With r²SCAN+rVV10, we obtain for a top Hf atom (originally bonded to 5 F and 1 O) carrying 2 CO on amorphous HfO2 with 6.7 F per nm² (1.19 nm² cell) (remark: a state may be metastable; one patch of a glass that a learned potential made; the surface is metastable, as it has a lower form) a Hf Bader charge of 2.69 e, a net Bader charge of all ligands of 0.07 e, a Hf atom outward displacement of -0.96 Å, a shortest surface bond of the Hf atom of 1.93 Å and a number of bonds anchoring the hafnium atom to the surface that remain of 5.